3R-MoS2; non-SCC DFTB+LJ (tight binding); electron band mass: 0.85 m_e [experiment: MoS2 (P63/mmc): electron mass 0.85 m_e (approximate, electron-doped surface layer, density of order 1e13 cm-2, ARPES)]
1T-SnSe2 (space group P-3m1, #164); PBE+D3(BJ); electron band mass: 0.26 m_e [experiment: electron mass 0.4 m_e (trigonal)]
AgBiOCl2 (space group Cmcm); r²SCAN+D3(BJ) (remark: doubtful: differences from other cells or methods may come from unequal k-meshes, smearings or other settings); electron band mass: 0.45 m_e
CsRbZn2Br6 (space group P-6m2, #187); RPBE; electron band mass: 0.36 m_e